At the LDA on PBEsol geometries level, randomly placed interstitial C atoms in Ru2Al3 (I4/mmm) (6.0 per 100 lattice sites) shows a DOS at EF of 0.31 states/(eV atom).

At the r²SCAN molecular dynamics level, the recoil ejection of AlO from the surface of initially bare Al(111), then modified (added O: 21.8 per nm²) (kick along the outward normal to the group AlO as a whole with ligands that it shared with its neighbours, which has 4 Al-Al, 3 Al-O and 2 O-Al bonds to the surface and whose Al lies 0.66 Å below the highest atom, 0.83 nm² cell at 0 K, one trajectory after a recoil of 15.28 eV) shows a maximum slab-atom displacement d_max as the AlO clears the surface of 1.31 angstrom.

According to RPBE//r²SCAN+rVV10, the reaction AsH3(g) + CH3* → AsH2* + CH4(g) (exchange with a surface group; the molecule's H atom bonds to the surface group's C atom, and the rest of the molecule stays on the surface) at a surface In atom on otherwise clean (110)-oriented InSb surface (neighbouring Sb site occupied by H, cell area 1.80 nm²) (remark: not checked against measurements) has a surface reaction barrier from the adsorbed reactant, E_act of 1.07 eV, an apparent barrier referenced to separated reactants of 1.06 eV and a ΔE‡_rev (adsorbed products) of 1.78 eV.

At the rev-vdW-DF2 level, the surface reaction MoBr4(a) → MoBr3(a) + Br(a) on the Si termination of Mo3Si(110) in the presence of 8.9 preadsorbed Si atoms per nm² (cell cross-section 1.35 nm^2) (remark: this method missed its lab check on clean surfaces' barriers; an adsorbed state may be short-lived; the saddle has no imaginary mode on a rigid slab) shows an activation barrier relative to the adsorbed reactant of 0.01 eV.

According to PBEsol ΔSCF on r²SCAN+rVV10 geometries, a C atom (in C8H21N2Si; bonded to 2 H, N and C; C-N 1.49 Å, C-C 1.51 Å) of reacted SiH2(NEt2)2 (split into C8H21N2Si (on W) and H (on W)) on clean W(110) (adsorption density 0.67 nm⁻²) (remark: its lab check passed, but had no case like this; other products may be lower) has a C 1s BE (vs. EF, one-point calibration to experiment) of 285.88 eV.

At the r²SCAN+rVV10 level, a parallel bilayer of GaS sliding from AbbA BccB to AbbA CaaC stacking (under a vertical pressure of 8 GPa, sites lettered from the bottom, anions in capitals) (remark: not checked against measurements) shows a monolayer C12^2D of 22.9 N/m.

According to RPBE//rev-vdW-DF2, AlH3(N(CH3)3) adsorbed on Al-terminated Al3Ti(110) precovered with 3.6 N(CH3)2 per nm² (1.4 nm² cell) (remark: the same calculation in rev-vdW-DF2 missed its lab check on clean surfaces; an adsorbed state may be short-lived; it may split as it lands) has an energy of adsorption (negative = exothermic) of 0.17 eV.

According to optB88-vdW on rev-vdW-DF2 geometries, an ordered monolayer of the carboxylic acid C19H38O2 (R-COOH → RCOO* + ½ H2, R = octadecyl) on pristine (100) face of ZrN (areal density 4.77 nm⁻², 1-molecule supercell) (remark: this kind of calculation missed its lab check; such changes were mostly too negative; noisy by about 0.05 eV) has a coating-induced work function change of 0.23 eV.

At the PBEsol on HSE06 geometries level, the silicon-titanium pair (Si_Al–Ti_Al) in AlN (charge -1, spin 3/2, about C1 symmetry, nucleus: Al with 4 N at 1.85 to 1.91 Å, 5.24 Å from the atom with the most spin) shows a ²⁷Al quadrupolar coupling constant of -2.96 MHz and a Voronoi spin population of the atom of 0.018 electrons.

At the HSE06 on r²SCAN geometries level, an In atom (neighbours O at 2.08, 2.12, 2.12, 2.23 and 2.31 Å; nearest metal Ga at 3.03 Å; 2.24 Å from the defect) at an O vacancy (charge +2; the missing O was bonded to 1 In, 1 Ga and 1 Zn; nearest metals In at 2.2 Å, Ga at 2.5 Å, Zn at 2.7 Å, Zn at 2.7 Å and In at 3.5 Å) in amorphous indium gallium zinc oxide with an atomic ratio of In:Ga:Zn = 3:2:1 (remark: such values missed their lab check, which had only other elements; a learned potential made the glass) shows a ¹¹⁵In NMR quadrupolar coupling parameter C_Q of -266 MHz and an asymmetry ηQ of the quadrupole coupling tensor of 0.43.

At the r2SCAN level, MgZnO2 (Pmc2₁) with Ge replacing 3.12% of the Zn atoms, a dopant density of 6.6×10²⁰ cm⁻³ (ordered alloy, periodic neutral dopants, undoped r2SCAN lattice, site symmetry m, no SOC) (remark: not checked against measurements; another form is close in energy, and other methods may prefer it) shows a VBM shift upon doping, with host-core alignment of -0.003 eV, a Bloch character retained by the valence band edge of 91 % and a Ge contribution to the valence band maximum of 0.0 %.

At the PW6B95-D3(BJ)//ωB97X-D3(BJ) level, the reactant complex of the gas-phase reaction HfCl4 + Si(OH)3(Si(OH)3) → Hf(Si(OH)3)Cl3 + SiCl(OH)3 (singlet; second reactant: a molecular model of an oxygen vacancy, which is an Si-Si bond; surface modeled: silica) (remark: not checked against measurements) shows a H − H(separated reactants) at 298 K of -135.1 kJ mol⁻¹.

According to LAK on r²SCAN geometries, an O atom (bonded to 3 In and 1 Zn at 1.96 to 2.25 Å) in amorphous indium gallium zinc oxide with an atomic ratio of In:Ga:Zn = 1:1:2 (melt-quench model no. 8, without defects) (remark: such values missed their lab check; a learned potential made the glass; the sign means little, as η is near 1) has a ¹⁷O NMR quadrupolar coupling parameter C_Q of -1.28 MHz.

At the RPBE//rev-vdW-DF2 level, adsorbed CH3OH on Ru(10-15) with preadsorbed C2H5 at 5.9 per nm² (cell cross-section 1.35 nm^2) (remark: the same calculation in rev-vdW-DF2 missed its lab check on clean surfaces; the layer has a lower arrangement that the search missed; the search may have missed a lower arrangement of the layer) shows an energy of adsorption (negative = exothermic) of 0.68 eV and a change in adsorption energy relative to the clean surface (positive = weaker binding) of 1.09 eV.

At the HISS + one-dimensional multiphonon theory with HSE06 coupling level, the germanium-vacancy pair (Ge_Si–V_O) in alpha-quartz SiO2 (P3221, #154) (total spin moment of 0 μB in the 0 charge state and 1 μB in the -1 charge state) (remark: the same atoms are lower as another defect; such values missed their lab check badly, and real capture can be far faster) shows a direct MPE electron capture cross section at room temperature (initial charge 0) of 3e-17 cm².

According to G0W0@ωB97X-D3(BJ)//ωB97X-D3(BJ), gaseous InF3(py) (name: trifluoro(pyridine)indium) (remark: not checked against measurements) has a binding energy of occupied level 20, counted from the highest, with levels of like energy grouped of 30.9 eV and a binding energy of occupied level 21, counted from the highest, with levels of like energy grouped of 34.2 eV.